{"formula": "gallium(III) nitride (GaN)", "sg": "P6₃mc", "case": "ordered alloy with Ge substituting for 1 of 8 Ga atoms, wurtzite structure, neutral Ga7GeN8 cell of symmetry P3m1, in tension along [0001], other stresses relaxed", "xc": "DFT (r2SCAN)", "remark": "run without spin, though a magnetic state lies lower at the highest stress", "interatomic distance of the most elongated Ge-N neighbor pair at 15% strain in tension [Å]": 2.674}